First-principles data

We ran HSE06 on RhNaRb2Br6 in #164 and found that its theoretical E_gap is 2.96 eV.
We ran diffusion Monte Carlo on cohesion (with LDA's fixed nodes) on Mg3CrN4 in Pmn21 and found that its E_coh (DMC) is 4.02 eV/atom.
We ran r²SCAN+rVV10 on TlCl3 in C2/m and found that its modulus of rigidity (G) is 7 GPa and its Young's modulus (Y) is 19 GPa.
When scheelite-type potassium perrhenate is calculated with DD-r²SCANH with spin-orbit coupling, the Eg^dir − Eg (DD-r2SCANH) is 0.00 eV.